Computed values

crystal  space group  system  functional  result
anti-Ruddlesden–Popper Bi$_2$Ca$_4$O  -  (001) face  r²SCAN  surface energy 0.42 J m⁻²
TiWC2  R-3m  -  r²SCAN  heat of formation -0.50 eV/atom